First-principles data

## diopside (calcium magnesium disilicate)
r²SCAN+D3 results
remark: of the electrons alone, at long wavelengths
refraction index: 1.69
linear birefringence: 0.0372
experiment: refractive index = 1.67 (diopside, at 589 nm, anisotropic crystal), size of the birefringence = 0.031 (diopside, at 589 nm)

## Li$_{2}$TiGeO$_{5}$ (P4/nmm)
PBE0 results
remark: of the electrons alone, at long wavelengths
refraction index: 1.81
linear birefringence: 0.0601

## cubic cobaltous oxide (Fm$\bar{3}$m), r2SCAN+U relaxed structure
r²SCAN+U with independent particles and r²SCAN+U's gap, at long wavelengths results
refraction index: 2.27
linear birefringence: 0.0253
experiment: refractive index = 2.33 (B1, at 589 nm)

## Sr$_{2}$CuO$_{2}$Br$_{2}$ (I4/mmm), geometry from r2SCAN+U with rVV10 dispersion
r²SCAN+U+rVV10 with independent particles and HSE06's gap, at long wavelengths results
refraction index: 1.98
linear birefringence: 0.138